Computed values

1. amorphous InGaZnO_x (In/Ga/Zn molar ratio 5/1/6), O atom (bonded to 2 In and 1 Zn; 3.68 Å from the defect) at an O vacancy holding one H (charge +1; as H on metal; the missing O was bonded to 3 In and 1 Zn; nearest metals Zn at 2.0 Å, In at 2.3 Å, In at 2.4 Å, In at 2.8 Å and In at 2.8 Å): HSE06 on r²SCAN geometries (remark: such values missed their lab check; a learned potential made the glass) C_Q (e²qQ/h) of ¹⁷O 5.71 MHz
2. amorphous In2O3, O atom (bonded to 3 In at 2.03 to 2.07 Å), defect-free, quenched sample 6: HSE06 on r²SCAN geometries (remark: such values missed their lab check; a learned potential made the glass) C_Q (e²qQ/h) of ¹⁷O 5.74 MHz
3. amorphous In-Zn oxide (In:Zn = 1:1), O atom (bonded to 3 In and 2 Zn; 3.32 Å from the defect) at an O vacancy holding one H (charge -1; as H on metal; the missing O was bonded to 3 In; nearest metals In at 2.1 Å, In at 2.2 Å, In at 2.3 Å, Zn at 3.1 Å and Zn at 3.2 Å): r²SCAN (remark: such values missed their lab check; a learned potential made the glass; it may ionize in a larger cell; metals trap two of the electrons, and in HSE06 such forms are almost never as stable as charge +1) C_Q (e²qQ/h) of ¹⁷O 1.19 MHz, EFG tensor asymmetry 0.17
4. amorphous In-Ga-O with In:Ga = 2:1, O atom (bonded to 3 In and 1 Ga; 3.33 Å from the defect) at interstitial H (charge -1; as H on metal; nearest metals Ga at 1.7 Å, In at 1.9 Å, Ga at 3.0 Å, In at 3.2 Å and In at 3.4 Å): LAK on r²SCAN geometries (remark: such values missed their lab check; a learned potential made the glass; the structure isn't a minimum in HSE06; usually not the lowest form at this charge) C_Q (e²qQ/h) of ¹⁷O -1.72 MHz